Calculated properties

| compound | symmetry | case | theory | remark | result |
|---|---|---|---|---|---|
| AgZr2(PO4)3 | R-3c | holes | HSE06 with spin–orbit coupling | - | Seebeck coefficient S at T = 900 K and doping concentration 1e+18 cm⁻³ 802 μV K⁻¹; Seebeck coefficient S at T = 900 K and doping concentration 1e+19 cm⁻³ 603 μV K⁻¹; Seebeck coefficient S at T = 900 K and doping concentration 1e+20 cm⁻³ 405 μV K⁻¹; Seebeck coefficient S at T = 900 K and doping concentration 1e+21 cm⁻³ 205 μV K⁻¹ |
| BaMoO4 | I41/amd | electrons | HSE06 with spin–orbit coupling | - | Seebeck coefficient S at T = 900 K and doping concentration 1e+18 cm⁻³ -646 μV K⁻¹; Seebeck coefficient S at T = 900 K and doping concentration 1e+19 cm⁻³ -448 μV K⁻¹; Seebeck coefficient S at T = 900 K and doping concentration 1e+20 cm⁻³ -254 μV K⁻¹; Seebeck coefficient S at T = 900 K and doping concentration 1e+21 cm⁻³ -91 μV K⁻¹ |
| MgSnP₂O₈ | C2/m, #12 | electrons | r2SCAN with spin–orbit coupling | - | Seebeck coefficient S at T = 900 K and doping concentration 1e+18 cm⁻³ -570 μV K⁻¹; Seebeck coefficient S at T = 900 K and doping concentration 1e+19 cm⁻³ -373 μV K⁻¹; Seebeck coefficient S at T = 900 K and doping concentration 1e+20 cm⁻³ -187 μV K⁻¹; Seebeck coefficient S at T = 900 K and doping concentration 1e+21 cm⁻³ -63 μV K⁻¹ |
| Ba(ClO₄)₂ (barium perchlorate) | Fddd, #70 | holes | r2SCAN with spin–orbit coupling | The holes are so heavy that they may hop rather than move in bands, which the calculation assumes | Seebeck coefficient S at T = 900 K and doping concentration 1e+18 cm⁻³ 871 μV K⁻¹; Seebeck coefficient S at T = 900 K and doping concentration 1e+19 cm⁻³ 672 μV K⁻¹; Seebeck coefficient S at T = 900 K and doping concentration 1e+20 cm⁻³ 474 μV K⁻¹; Seebeck coefficient S at T = 900 K and doping concentration 1e+21 cm⁻³ 275 μV K⁻¹ |
| NbO(PO₄) (niobium oxyphosphate) | Pna2₁, #33 | electrons | r2SCAN with spin–orbit coupling | - | Seebeck coefficient S at T = 900 K and doping concentration 1e+18 cm⁻³ -737 μV K⁻¹; Seebeck coefficient S at T = 900 K and doping concentration 1e+19 cm⁻³ -539 μV K⁻¹; Seebeck coefficient S at T = 900 K and doping concentration 1e+20 cm⁻³ -339 μV K⁻¹; Seebeck coefficient S at T = 900 K and doping concentration 1e+21 cm⁻³ -131 μV K⁻¹ |
| Sb₂S₃ (antimony trisulfide) | P2₁/m, #11 | holes | r2SCAN with spin–orbit coupling | The undoped crystal's own electrons and holes change the coefficient by 10 μV/K or more up to 10¹⁸ per cm³ at 900 K, and the second set's often at heavier doping and lower temperature too. Those values hang on the gap, and on giving electrons and holes the same relaxation time. r2SCAN usually makes a gap too narrow. HSE06 gives these bands a gap of 1.41 eV | Seebeck coefficient S at T = 900 K and doping concentration 1e+18 cm⁻³ 599 μV K⁻¹; Seebeck coefficient S at T = 900 K and doping concentration 1e+19 cm⁻³ 497 μV K⁻¹; Seebeck coefficient S at T = 900 K and doping concentration 1e+20 cm⁻³ 305 μV K⁻¹; Seebeck coefficient S at T = 900 K and doping concentration 1e+21 cm⁻³ 142 μV K⁻¹ |
| HfZr2Ni4Sb4 | I-42m | electrons | r2SCAN with spin–orbit coupling | The undoped crystal's own electrons and holes change the coefficient by 10 μV/K or more up to 10¹⁸ per cm³ at 600 K and up to 10¹⁹ at 900 K, and the second set's often at heavier doping and lower temperature too. Those values hang on the gap, and on giving electrons and holes the same relaxation time. HSE06 gives these bands a gap of 0.82 eV | Seebeck coefficient S at T = 900 K and doping concentration 1e+18 cm⁻³ -206 μV K⁻¹; Seebeck coefficient S at T = 900 K and doping concentration 1e+19 cm⁻³ -426 μV K⁻¹; Seebeck coefficient S at T = 900 K and doping concentration 1e+20 cm⁻³ -326 μV K⁻¹; Seebeck coefficient S at T = 900 K and doping concentration 1e+21 cm⁻³ -146 μV K⁻¹ |
| ZrGeSe₃S | Cmc2₁, #36 | holes | HSE06 with spin–orbit coupling | - | Seebeck coefficient S at T = 900 K and doping concentration 1e+18 cm⁻³ 573 μV K⁻¹; Seebeck coefficient S at T = 900 K and doping concentration 1e+19 cm⁻³ 378 μV K⁻¹; Seebeck coefficient S at T = 900 K and doping concentration 1e+20 cm⁻³ 193 μV K⁻¹; Seebeck coefficient S at T = 900 K and doping concentration 1e+21 cm⁻³ 65 μV K⁻¹ |
| MgGa2SnAs4 | I-42m | electrons | HSE06 with spin–orbit coupling | - | Seebeck coefficient S at T = 900 K and doping concentration 1e+18 cm⁻³ -356 μV K⁻¹; Seebeck coefficient S at T = 900 K and doping concentration 1e+19 cm⁻³ -197 μV K⁻¹; Seebeck coefficient S at T = 900 K and doping concentration 1e+20 cm⁻³ -133 μV K⁻¹ |
| KMgAsO₄·6H₂O | Pmn2₁, #31 | electrons | r2SCAN with spin–orbit coupling | - | Seebeck coefficient S at T = 900 K and doping concentration 1e+18 cm⁻³ -554 μV K⁻¹; Seebeck coefficient S at T = 900 K and doping concentration 1e+19 cm⁻³ -357 μV K⁻¹; Seebeck coefficient S at T = 900 K and doping concentration 1e+20 cm⁻³ -173 μV K⁻¹ |
| Al₂GaN₃ | Cm, #8 | holes | HSE06 with spin–orbit coupling | - | Seebeck coefficient S at T = 900 K and doping concentration 1e+18 cm⁻³ 797 μV K⁻¹; Seebeck coefficient S at T = 900 K and doping concentration 1e+19 cm⁻³ 599 μV K⁻¹; Seebeck coefficient S at T = 900 K and doping concentration 1e+20 cm⁻³ 401 μV K⁻¹; Seebeck coefficient S at T = 900 K and doping concentration 1e+21 cm⁻³ 208 μV K⁻¹ |
| SnPbTe₂ | R3̄m, #166 | holes | r2SCAN with spin–orbit coupling | The undoped crystal's own electrons and holes change the coefficient by 10 μV/K or more up to 10¹⁸ per cm³ at 300 K, up to 10¹⁹ at 600 K and up to 10²⁰ at 900 K, and the second set's often at heavier doping and lower temperature too. Those values hang on the gap, and on giving electrons and holes the same relaxation time. r2SCAN usually makes a gap too narrow. HSE06 gives these bands a gap of 0.06 eV | Seebeck coefficient S at T = 900 K and doping concentration 1e+18 cm⁻³ 44 μV K⁻¹; Seebeck coefficient S at T = 900 K and doping concentration 1e+19 cm⁻³ 101 μV K⁻¹; Seebeck coefficient S at T = 900 K and doping concentration 1e+20 cm⁻³ 230 μV K⁻¹; Seebeck coefficient S at T = 900 K and doping concentration 1e+21 cm⁻³ 109 μV K⁻¹ |